An ordered monolayer of the phosphonic acid C18H39O3P (R-PO(OH)2 → RPO3* + H2, R = octadecyl) on clean Al(111) single-crystal surface was studied in r2SCAN+rVV10 on rev-vdW-DF2 geometries (remark: not checked against measurements; a thicker slab binds a little more weakly; a small difference, which magnifies errors), where its incremental reaction energy per added molecule (3.63 → 4.15 nm⁻², negative if exothermic) equals -5.3 eV.

Sc on Hf's site next to Zr on Hf's site in HfO2 (Pca21) (charge 0, spin 1/2, about C1 symmetry, nucleus: Zr with 7 O at 2.02 to 2.29 Å, part of the defect, 3.73 Å from the atom with the most spin) was studied in HSE06 (remark: the isotropic part is numerically unsure by about 3 MHz; the electron may be partly the host's own; the isotropic part lacks core polarization), where its ⁹¹Zr Fermi contact term A_iso equals 0.69 MHz.

A Nb_Si center in beta-silicon nitride (charge 0, spin 1/2, about Cs symmetry, nucleus: Si with 4 N at 1.71 to 1.76 Å, 3.0 Å from the atom with the most spin, mean of 2 alike) was studied in HSE06, where its integrated spin magnetization in the atom's Voronoi volume equals 0.018 electrons, its s-orbital spin population in the atom's PAW sphere equals 0.002 electrons, its PAW-sphere p spin population of the atom equals 0.001 electrons and its integrated d spin density inside the atomic PAW sphere equals 0.004 electrons.

Within HSE06-D3(BJ), the band of the Si-O stretch of OH bonded to Si (mixed with the motion of the slab's own bonds; one mode per cell) at the reacting site before the step O-HfBr3* + H2S → O-HfBr2(SH)* + HBr (earlier: HfBr4 binds at O-H and loses Br as HBr) on (101) surface of α-cristobalite SiO₂ with 4.9 Q³ silanols/nm² (1.6 nm² per periodic cell) (remark: not checked against measurements) is found to have an out-of-plane IR intensity per cell of 14 km/mol.

An ordered monolayer of the alkene C10H20 (Si-H* + R-CH=CH2 → Si-CH2CH2R*, R = octyl) on Si(110), with one H on each top Si atom (3.19 molecules per nm², 2 per cell) was studied in r2SCAN+rVV10 on rev-vdW-DF2 geometries (remark: not checked against measurements), where its average reaction energy per adsorbate (uncoated surface and gas as reference, negative = favourable) equals -1.99 eV.

Within r2SCAN, a Sr_Al center in Ga₃AlP₄ (P4̄3m, cubic) (alloy with ordered site occupancies) (remark: this charge state isn't settled) is found to have a net atomic charge of Sr from Bader analysis, defect charge state +1 of 1.44 e.

adsorbed NH₂ on clean GaSb(110) (coverage 0.63 × 10¹⁴ cm⁻², molecular state) was studied in RPBE-D3//r2SCAN+rVV10 (remark: the same calculation in r2SCAN+rVV10 missed its lab check), where its adsorption energy, defined as E(adsorbate/surface) − E(surface) − E(free adsorbate) equals -1.91 eV.

Within PBEsol, rock salt Al0.67Sc0.33N with C on 4.17% of the anion sites and O on 4.17% of the anion sites (stress-free, one quasi-random Al32Sc16C2N44O2 cell) (remark: the same calculation in r2SCAN+rVV10 missed its lab check) is found to have an energy above the wurtzite phase of 42.6 meV per formula unit.

TiCl3 adsorbed on Al-terminated Al3Ti(110) precovered with 10.7 C per nm² (1.4 nm² cell) was studied in rev-vdW-DF2 (remark: the surface itself rearranges; a ligand has nearly left the adsorbed molecule; the layer has a lower arrangement that the search missed; may include a further rebuilding of the surface), where its shortest Ti-Al distance (adsorbate Ti, surface Al) equals 2.65 angstrom, its shortest Cl-Al distance (adsorbate Cl, surface Al) equals 2.19 angstrom and its longest Ti–Cl bond in the adsorbed species equals 2.95 angstrom.

An O atom (bonded to 2 Ga and 1 Zn; 3.68 Å from the defect) at interstitial H (charge -1; as a hydroxyl; nearest metals Ga at 2.5 Å, Zn at 2.6 Å, Zn at 2.8 Å, Zn at 2.8 Å and Ga at 3.1 Å) in amorphous ternary oxide containing gallium and zinc in a mole ratio of 1 to 1 was studied in HSE06 on r2SCAN geometries (remark: such values missed their lab check; a learned potential made the glass; metals trap two of the electrons; includes a lasting rearrangement of the glass), where its C_Q(¹⁷O) equals 5.22 MHz.

Within PBEsol on HSE06 geometries, a Zn_Ga-Cd_Ga pair in wurtzite gallium(III) nitride (charge -1, spin 1/2, about C1 symmetry, nucleus: N with 2 Ga at 1.91 to 1.92 Å, 1 Zn at 2.01 Å and 1 Cd at 2.22 Å, with the most spin) is found to have an a_iso(¹⁴N) of 11.8 MHz, a ¹⁴N anisotropic hyperfine constant b (A∥ = a + 2b) of 17.1 MHz, a ¹⁴N quadrupole coupling constant e²qQ/h of 2.28 MHz and an integrated spin magnetization in the atom's Voronoi volume of 0.363 electrons.

the dissociation of adsorbed Al(C₂H₅)Cl₂ into adsorbed AlCl₂ and C₂H₅ on the Al-terminated NiAl(100) surface was studied in RPBE//rev-vdW-DF2 (remark: this method puts whole depositions too far uphill), where its energy change of the surface reaction, each species adsorbed on its own equals 0.03 eV.

Within PBEsol on HSE06 geometries, an Y_La-Y_La pair in hexagonal lanthanum(III) oxide (P3̄m1, trigonal) (charge -1, spin 1/2, about C1 symmetry, nucleus: La with 7 O at 2.31 to 2.77 Å, 6.65 Å from the atom with the most spin) (remark: the defect's images may have set the spin's place; the isotropic part lacks core polarization) is found to have an isotropic hyperfine constant a_iso of ¹³⁹La of 13.7 MHz and a ¹³⁹La dipolar hyperfine term A_dip (A∥ = A_iso + 2A_dip) of -0.34 MHz.

Within harmonic transition-state theory on RPBE//rev-vdW-DF2, the reaction (CH3)2NNH2* → N(CH3)2* + NH2* on Ru(0001) precovered with 3.1 Me-amd per nm² (1.59 nm² cell, Me-amd: N,N'-dimethylacetamidinate) (remark: the barrier may be too high, as the path starts above the reactants' lowest state; may be too fast, as any rise to the separated fragments isn't counted; the reactant is unbound in this method, so this means little) is found to have a log10 of the forward rate coefficient in s⁻¹ at 200 °C of -2.2, a log10 of the forward rate coefficient in s⁻¹ at 300 °C of 0.3 and a log10 of the forward rate coefficient in s⁻¹ at 400 °C of 2.1.

Within r2SCAN+rVV10//rev-vdW-DF2, the reaction Al(C2H5)3* → Al(C2H5)2* + C2H5* on Al-terminated θ-CuAl2(001) precovered with 1.1 iPr-amd per nm² (1.83 nm² cell, iPr-amd: N,N'-diisopropylacetamidinate) (remark: the same calculation in rev-vdW-DF2 missed its lab check on clean surfaces' barriers; no saddle was found on the path; the clean surface's cell may differ in width) is found to have a peak energy shift ΔE_peak vs. the clean surface (proposed path, gas-referenced energies) of 0.21 eV.

Pb on Al's site in Al8SbAs7 (F-43m) (an ordered alloy, on the 16e site with 4 As neighbours at a mean 2.48 Å) was studied in r2SCAN with HSE06 band edges (remark: spin-orbit coupling matters here, and is left out; a charge may not be stable; this method missed its lab check), where its (0/−1) acceptor level above the valence band equals 1.65 eV and its (0/−1) acceptor level below the conduction band equals 0.00 eV.